| formula | symmetry | theory | result |
|---|---|---|---|
| Ni2In-type BaH2 | - | HSE06+D3 | ion-clamped dielectric constant 4.10; minimum optical phonon frequency at q = 0 67 cm⁻¹; maximum zone-center phonon frequency with LO-TO splitting 1060 cm⁻¹ |
| Li2CeBr6 | P-31m | r2SCAN+rVV10 | ρ_calc 4.14 g/cc; energy relative to the most stable decomposition products -2 meV atom⁻¹; E_coh 3.58 eV/atom |
| BaB2C6 | Fmm2 | PBEsol, at 300 K with vibrations | atomic volume at 300 K with phonon contributions (PBEsol) 13.36 Å³/atom |
| CuC4N3 | P2_1 | derived from perturbation theory for the dielectric response (r2SCAN) | Δn (in-plane) 0.797 |
| RbCaAs | P4/nmm | r²SCAN | ρ_calc 3.17 g/cc; energy relative to the most stable decomposition products -99 meV atom⁻¹; E_coh 2.94 eV/atom |
| HfZrPdN | Cmcm | r²SCAN | charge-current spin polarization Pj (majority spin positive) 0.0 %; minimum plasma frequency over all directions 3.63 eV; largest plasma energy ħω_p along any direction 4.67 eV; resistivity–MFP product 12.2 10⁻¹⁶ Ω m²; minimum ρλ over the transport axes 10.5 10⁻¹⁶ Ω m²; ρλ figure of merit along the least favorable axis 15.5 10⁻¹⁶ Ω m² |
| Tb2NiAsP | P63/mmc | GGA-PBEsol | fully quasi-harmonic average linear thermal expansivity at 300 K using the PBEsol functional 9.4 ppm/K; fraction of the positive thermal expansion canceled by negative-Grüneisen modes at 300 K (PBEsol) 1 % |
| RaSrPbF6 | Imm2 | HSE06, of the electrons alone, at long wavelengths | double refraction 0.008; refr. index 1.560 |